Simulation summary

With B3LYP-D4/C-PCM with 12 explicit outer waters, we obtain for [Mo(C<sub>6</sub>H<sub>4</sub>O<sub>2</sub>)(H<sub>2</sub>O)<sub>4</sub>]+ (solvent: water) (octahedral, quartet, ligand bound by 2 phenolic O; ligand, in any protonation state: catecholate) a mean bond length from Mo to the ligand's phenolic O of 2.079 Å, a mean bond length from Mo to water of 2.163 Å, a number of hydrogen bonds donated to the outer waters of 8 and a number of hydrogen bonds accepted from the outer waters of 5.